P41212 Ti5Si4(001) on I4/mmm OsAl2(001)
functional: r²SCAN+rVV10 with HSE06 band edges
remark: this method failed a lab check: a barrier's change between two metals on one substrate
n-SBH: 0.60 eV
p-SBH: 0.43 eV

barium orthostannate (001) [I4/mmm] deposited on TaRuSb(110) [F-43m]
functional: r²SCAN+rVV10
work of separation W_sep: 1.63 J/m2
smallest cross-interface atomic separation: 1.81 Å
interfacial dipole shift: -2.98 eV

B-on-Al or B-on-Ga substitutional defect at the interface of Al0.25Ga0.75As on (001) GaAs, 1.56·10¹⁴ at./cm²
functional: HSE06
substitutional impurity energy on the gallium site in the bulk region of GaAs, referenced to the principal interface site: 0.02 eV
ΔE vs. main interface site (Ga site, 3rd atomic layer of GaAs): 0.01 eV
energy at the Al site in the second atomic layer of Al0.25Ga0.75As relative to the main interface site: 0.00 eV
substitutional impurity energy on the aluminum site in the bulk region of Al0.25Ga0.75As, referenced to the principal interface site: 0.00 eV

Zr-ended calcium zirconate (010) with a palladium(001) overlayer
functional: r²SCAN+rVV10
remark: this method failed a lab check: a work of adhesion's change between two substrates
work of separation W_sep: 1.54 J/m2
work of adhesion (capped at twice the metal surface energy): 1.54 J/m2
contact angle: 105 deg

ditantalum silicide (112) with a nickel monoaluminide (110) overlayer
functional: r²SCAN+rVV10
work of separation W_sep: 3.31 J/m2
work of adhesion (capped at twice the metal surface energy): 3.31 J/m2
contact angle: 49 deg
interlayer distance at the interface: 1.89 Å

RbLaS2(0001) [R-3m] covered by lead fluoride (111) [Fm-3m]
functional: r²SCAN+rVV10 with HSE06 band edges
valence band step from RbLaS2 to PbF2: -3.56 eV

bilayer Mn2Ga2S5
functional: r²SCAN+rVV10
remark: this method failed a lab check: work of separation
ideal work of separation: 0.267 J/m2

zirconium disilicide/F-terminated diamond(100) Schottky contact
functional: r2SCAN
γ_int: -2.46 J/m2

hafnium monosilicide/silicon(100) Schottky contact, with interfacial Mo
functional: r²SCAN with HSE06 band edges
remark: this method failed its lab check
n-SBH: 0.45 eV
p-SBH: 0.67 eV

P in place of Ge at the interface of NiGe(001) on Ge(001), 1.03×10¹⁴ per cm²
functional: r2SCAN
remark: the Fermi level reaches a band edge; an idealized interface; this method failed its lab check
electron Schottky barrier height: 0.37 eV
SBH for holes: -0.02 eV

Ca3VN3(001) [Cmcm] deposited on digallium pentatelluride (101) [I4/m]
functional: r²SCAN+rVV10
work of separation W_sep: 1.12 J/m2
smallest cross-interface atomic separation: 2.01 Å
interfacial dipole shift: -1.83 eV

SiO2/Si(001) graded interface with Ge substituted for Si, 1.69·10¹⁴ at./cm²
functional: r2SCAN
remark: energies inside the oxide are probably several eV too high; an idealized interface; this method failed its lab check
substitutional impurity energy on the oxygen site in the bulk region of SiO2, referenced to the principal interface site: 3.11 eV

molybdenum trioxide (100) with a niobium(110) overlayer
functional: r²SCAN+rVV10
interlayer distance at the interface: 1.09 Å

aluminum(110) [Fm-3m]/SiC2N4(110) [Pn-3m]
functional: r²SCAN+rVV10 with HSE06 band edges
remark: this method failed a lab check: a barrier's change between two metals on one substrate
n-SBH: 2.52 eV
p-SBH: 3.05 eV

lanthanum aluminate (110) [Pm-3m] deposited on hafnium nitride (100) [Fm-3m]
functional: r²SCAN+rVV10
remark: an idealized interface; this method failed its lab check
high-frequency (clamped-ion) inverse interface capacitance: 0.7 m²/F
clamped-ion EOT penalty: 0.3 Å

amorphous Ta0.8Mg0.2O1.6N0.4/gallium nitride gate stack
functional: r²SCAN with hybrid band edges
remark: a learned potential made the glass; this method failed a lab check: barrier for electrons
conduction-edge offset (Ta0.8Mg0.2O1.6N0.4 relative to GaN): 0.873 eV

VNi3(101) [I4/mmm] deposited on AgScO2(0001) [R-3m]
functional: r²SCAN+rVV10
smallest cross-interface atomic separation: 1.88 Å
interfacial dipole shift: 2.31 eV

I4/m Ti5Te4(110) on Im-3m Nb(110)
functional: r²SCAN+rVV10
work of separation W_sep: 2.14 J/m2
smallest cross-interface atomic separation: 2.70 Å
work function of Ti5Te4 minus that of Nb: -0.98 eV

PtSn4/zinc oxide (0001) Schottky contact
functional: r2SCAN
γ_int: 1.37 J/m2

I-42d ZnGeAs2(101) on I-42d ZnSnAs2(101), fit 2
functional: r²SCAN+rVV10 with dielectric-dependent hybrid r²SCAN band edges
remark: not checked against measurements
valence band step from ZnSnAs2 to ZnGeAs2: 0.00 eV
conduction band step from ZnSnAs2 to ZnGeAs2: 0.35 eV

amorphous SiO2/largely crystalline HfO2 with an oxide layer of Sn, at 10.9×10¹⁴ cations/cm²
functional: r²SCAN with HSE06's opening
remark: a learned potential made the glass; this method failed its lab check
theoretical slab energy gap (E_c − E_v): 3.302 eV

SiGe(110) [F-43m] covered by beryllium telluride (110) [F-43m], lattice match 2
functional: HSE06
remark: this method missed its lab check
valence band step from SiGe to BeTe: -0.62 eV
conduction band step from SiGe to BeTe: 0.73 eV

titanium nitride (100) [Fm-3m] deposited on sodium hydride (100) [Fm-3m]
functional: r²SCAN+rVV10
remark: this method failed a lab check: work of separation
work of separation W_sep: 0.47 J/m2

Pnma NiGe(001) on Pm-3m SrMnO3(100)
functional: r²SCAN+rVV10 with HSE06 band edges
remark: this method failed a lab check: a barrier's change between two metals on one substrate
n-SBH: 0.59 eV
p-SBH: 1.36 eV